{"formula": "amorphous HfO2 between TiN(001) electrodes with 5.2 more O per nm²", "case": "Hf atom (bonded to 7 O at 2.06 to 2.34 Å and 1 N at 2.75 Å; bonded to the added N; 3.4 Å into the amorphous HfO2 from the electrode's outer plane) at N on O's site (2.1 Å into the amorphous HfO2 from the electrode's outer plane) in a stack", "xc": "PBEsol ΔSCF on r²SCAN geometries", "remark": "atoms' shifts narrowly missed their lab check; one small model of the interface; the stack has a lower, rebuilt form; the shift's zero is unsure by a few tenths of an eV; the frozen core made Hf's shifts 21% too large in test molecules", "Hf 4f XPS peak shift toward higher binding energy relative to the mean line of defect-free a-HfO2 at 3–5.5 Å from the metal [eV]": 0.51, "initial-state term of ΔEB(Hf 4f) relative to the mean EB at 3–5.5 Å from the metal in defect-free amorphous HfO2 [eV]": 0.69, "Hf 4f final-state shift relative to the mean line of defect-free amorphous HfO2 between 3 and 5.5 Å from the metal [eV]": -0.18}
{"formula": "m-HfO2(001) on a-SiO2", "case": "Hf atom (bonded to 1 H at 2.00 Å and 7 O at 2.06 to 2.31 Å; bonded to the added H; 4.1 Å into the monoclinic HfO2 from the interface) at interstitial H (charge -1; 4.5 Å into the monoclinic HfO2 from the interface) in a stack", "xc": "PBEsol ΔSCF on HSE06 geometries", "remark": "atoms' shifts narrowly missed their lab check; one small model of the interface; the frozen core made Hf's shifts 21% too large in test molecules", "ΔBE (Hf 4f, same atom, with defect minus without) [eV]": -0.47, "Hf 4f core-level shift in the initial-state approximation, with respect to the same atom in the absence of the defect [eV]": -0.34, "Hf 4f chemical shift due to final-state effects, relative to the same atom in the defect-free system [eV]": -0.13}
{"formula": "monoclinic HfO2", "sg": "P21/c", "case": "Al on Hf's site next to Al on Hf's site, charge 0, atom: Hf with 6 O at 1.98 to 2.24 Å, 3.6 Å from the defect", "xc": "r²SCAN ΔSCF", "remark": "such values missed their lab check, which had only other elements; the frozen core may make Hf's shifts 10 to 20% too large", "binding-energy shift of the Hf 4f photoemission peak from its position in the defect-free material [eV]": 0.06, "initial-state contribution to the Hf 4f core-level shift relative to the perfect crystal [eV]": 0.07, "final-state contribution to the Hf 4f core-level shift relative to the perfect crystal [eV]": -0.01}